formula, space group, system, theory, remark, result
CuGePS, No. 160, -, r2SCAN meta-GGA, -, closest Ge–S contact distance 2.21 angstrom; closest Cu–P contact distance 2.22 angstrom
potassium manganese chromium oxide K3MnCrO8, No. 160, oxygen self-interstitial (O_{i}), r2SCAN with HSE06 band edges, -, number of singly occupied orbitals in the +1 charge state 1; number of singly occupied orbitals in the 0 charge state 0.00
rubidium manganese oxide RbMnO2, No. 2, "(110)-oriented surface, Rb-terminated, with Rb beneath", r2SCAN+U, -, occupied surface-state energy relative to the VBM 0.31 eV; scalar surface stress ½ Tr f (positive if tensile) 0.3 N/m
ferroelectric orthorhombic HfO2, -, zirconium–scandium complex (ZrHf–ScHf), HSE06 hybrid DFT, shallow levels aren't counted, highest charge state in which the defect is stable 1 e; q_min (most negative stable charge) -1 e
SnGeO4, No. 109, -, r2SCAN meta-GGA, -, heat of formation -1.79 eV atom⁻¹
B2S2O9, C2, "O and S on each other's sites, charge: 0", r2SCAN+rVV10, "ends as another defect, in which an exchanged atom lies far from the site that it was given", defect formation energy E_form of a closely spaced antisite pair 11.23 eV
gallium phosphide GaP, -, vacancy–silicon complex (VP–SiGa), HSE06 hybrid DFT, Si_Ga–v_P can rearrange into a lower defect; v_P(-3) can rearrange into a lower defect; v_P can rearrange into a lower defect; a lower state of v_P(-3) may be missing, "complex binding energy (positive = bound) for n-type limit, E_F = E_c 0.79 eV"
zinc sulfide ZnS, -, "diffusion of interstitial calcium, zinc-blende, doubly positive", RPA+ on r2SCAN's orbitals, this method missed its lab check, migration barrier in all three dimensions 0.83 eV